{"formula": "Ba8La", "sg": "I4/mmm", "case": "(100) surface, 19.0 Å film", "xc": "WC", "remark": "doubtful: it includes the strain energy of another functional's geometry", "surface energy [J/m²]": 0.63}
{"formula": "SnCaN2", "sg": "R-3m, #166", "case": "(10-10) slab, 9.5 Å film", "xc": "PET-OMAD-S (machine-learned potential)", "surface energy [J/m²]": 2.23}
{"formula": "IrSrSi", "sg": "P2_13, #198", "case": "(001) slab, 12.9 Å film", "xc": "HSEsol", "remark": "doubtful: it includes the strain energy of another functional's geometry", "surface energy [J/m²]": 1.02}
{"formula": "PdMg2", "sg": "I4/mcm, #140", "case": "(101) slab, 8.4 Å film", "xc": "DFT-HSE06", "remark": "doubtful: it includes the strain energy of another functional's geometry", "surface energy [J/m²]": 1.03}
{"formula": "SrGaAlSe4", "sg": "P4/nbm", "case": "(100) surface, 3.8 Å film", "xc": "r2SCAN+D3(BJ)-ATM", "surface energy [J/m²]": 0.36}
{"formula": "Cr3V4", "sg": "Cm, #8", "case": "(010) slab, 7.2 Å film", "xc": "r2SCAN+rVV10", "surface energy [J/m²]": 3.61}
{"formula": "RhV7", "sg": "I4/mmm, #139", "case": "(100) slab, 4.2 Å film", "xc": "r2SCAN+SOC", "remark": "doubtful: it includes the strain energy of another functional's geometry", "surface energy [J/m²]": 2.83}
{"formula": "HgCu2GeS3Te", "sg": "Cm, #8", "case": "(010) slab, 4.0 Å film", "xc": "DFT-HSE06", "surface energy [J/m²]": 0.34}
{"formula": "ordered Ta0.2Nb0.8Mn", "sg": "P4/mmm, #123", "case": "(101) slab, 8.9 Å film", "xc": "MACE-MPA-0 (machine-learned potential)", "surface energy [J/m²]": 2.61}
{"formula": "Ir3Nb", "sg": "P6_3/mmc, #194", "case": "(10-10) slab, 9.6 Å film", "xc": "HSEsol", "remark": "doubtful: it includes the strain energy of another functional's geometry", "surface energy [J/m²]": 3.54}
{"formula": "SnAuCa4N2", "sg": "Amm2, #38", "case": "(110) slab, 5.7 Å film", "xc": "r2SCAN+D3(BJ)", "surface energy [J/m²]": 1.01}
{"formula": "Al3La3Si", "sg": "Imm2, #44", "case": "(010) slab, 6.6 Å film", "xc": "DFT-PBEsol", "surface energy [J/m²]": 1.20}
{"formula": "Co2CuSrF8", "sg": "Cmmm, #65", "case": "(010) slab, 3.6 Å film", "xc": "DFT-r2SCAN", "surface energy [J/m²]": 0.47}
{"formula": "ZnAgSc4", "sg": "P4/mmm, #123", "case": "(110) slab, 9.2 Å film", "xc": "DFT-r2SCAN", "surface energy [J/m²]": 1.16}
{"formula": "CaFeC", "sg": "P4/nmm", "case": "(100) surface, 12.0 Å film", "xc": "HSE12s", "remark": "doubtful: it includes the strain energy of another functional's geometry", "surface energy [J/m²]": 1.37}
{"formula": "ScRbTe2", "sg": "P6_3/mmc, #194", "case": "(11-20) slab, 10.6 Å film", "xc": "GAM", "remark": "doubtful: it includes the strain energy of another functional's geometry", "surface energy [J/m²]": 0.23}
{"formula": "In2AgSr", "sg": "R-3m, #166", "case": "(11-20) slab, 7.0 Å film", "xc": "DFT-HSE06", "remark": "doubtful: it includes the strain energy of another functional's geometry", "surface energy [J/m²]": 0.65}
{"formula": "NiCo3Mn4", "sg": "I4/mmm, #139", "case": "(100) slab, 6.0 Å film", "xc": "PET-OMat-S (machine-learned potential)", "surface energy [J/m²]": 2.27}
{"formula": "SrMn2F6", "sg": "P-31m", "case": "(10-11) surface, 7.0 Å film", "xc": "DFT-PBEsol", "surface energy [J/m²]": 0.40}
{"formula": "BaPdP", "sg": "I41md", "case": "(100) surface, 6.6 Å film", "xc": "DFT-r2SCAN", "surface energy [J/m²]": 0.94}
{"formula": "AlZnAgSc", "sg": "F-43m, #216", "case": "(110) slab, 4.5 Å film", "xc": "DFT-HSE06", "remark": "doubtful: it includes the strain energy of another functional's geometry", "surface energy [J/m²]": 1.18}
{"formula": "Hf4ZrC2N3", "sg": "C2/m", "case": "(100) surface, 18.6 Å film", "xc": "DFT-r2SCAN", "surface energy [J/m²]": 2.90}
{"formula": "PtSeTe", "sg": "C2/m, #12", "case": "(010) slab, 9.9 Å film", "xc": "PET-OMat-S (machine-learned potential)", "surface energy [J/m²]": 0.76}
{"formula": "Ge3C", "sg": "R-3m", "case": "(11-20) surface, 5.4 Å film", "xc": "DFT-PBEsol", "surface energy [J/m²]": 0.53}